{"formula": "(0001)-oriented α-Al2O3 with its surface hydroxylated to 15.3 bridging OH per nm²", "case": "Si atom (in a molecule with no bond to the surface; bonded to 2 H and 2 N) of intact adsorbed SiH2(NHtBu)2, surface concentration Γ = 0.73 nm⁻²", "xc": "r2SCAN+rVV10", "Si-H bond distance [angstrom]": 1.49, "shortest Si–N bond length [angstrom]": 1.70, "longest Si–N bond length [angstrom]": 1.74, "perpendicular height above the outermost heavy atom of the adsorbate-free substrate [angstrom]": 3.4}
{"formula": "pristine β-Si3N4(0001)", "case": "surface Si atom (bonded to H and 3 N; 0.2 Å below the adsorbate-free surface's top heavy atom) beside reacted H2 (split into H (on N) and H (on Si)), surface concentration Γ = 0.67 nm⁻²", "xc": "r2SCAN+rVV10", "remark": "the surface is metastable, as it has a lower form; other products may be lower", "Si-H bond distance [angstrom]": 1.47, "shortest Si–N bond length [angstrom]": 1.63, "longest Si–N bond length [angstrom]": 1.88}
{"formula": "(111) face of silicon whose topmost atoms each carry a single hydrogen atom", "case": "surface Si atom (bonded to H and 3 Si; 0.8 Å below the adsorbate-free surface's top heavy atom) beside reacted Br2 (split into 2 × Br (on Si)), surface concentration Γ = 0.87 nm⁻²", "xc": "r2SCAN+rVV10", "remark": "other products may be lower", "Si-H bond distance [angstrom]": 1.49, "Si-Si bond length (min) [angstrom]": 2.32, "longest Si–Si bond [angstrom]": 2.33}
{"formula": "(2×2) phase of fcc-site O on Ir(111) at 1/4 ML coverage", "case": "Si atom (in C2H7NSi; bonded to H and N, and to O and Ir of the surface) of reacted SiH3(NMe2) (split into C2H7NSi (on Ir and O), H (on Ir) and OH (with O from the slab, with no bond to the surface)), surface concentration Γ = 0.98 nm⁻²", "xc": "r2SCAN+rVV10", "remark": "other products may be lower", "Si-H bond distance [angstrom]": 1.48, "Si-N bond distance [angstrom]": 1.84, "r(Si_ads–O_surf) [angstrom]": 1.64, "r(Si_ads–Ir_surf) [angstrom]": 2.32, "perpendicular height above the outermost heavy atom of the adsorbate-free substrate [angstrom]": 1.1}